First-principles data

[r2SCAN] LuAgSn in No. 186: shortest Ag–Sn bond length = 2.79 Å, shortest Lu–Ag bond length = 2.98 Å
[r2SCAN] Cs2TlF5 in No. 12: shortest Tl–F bond length = 2.13 Å, shortest Cs–F bond length = 3.00 Å
[r2SCAN] V4Cr2Mn3 in No. 164: Fermi-level DOS projected onto V 3d orbitals (per eV per V atom) = 0.50, Fermi-level DOS projected onto Cr 3d orbitals (per eV per Cr atom) = 0.25, Fermi-level DOS projected onto Mn 3d orbitals (per eV per Mn atom) = 0.23
[r²SCAN+rVV10] Ba5Bi2OS in No. 123: CBM effective mass = 0.29 m_0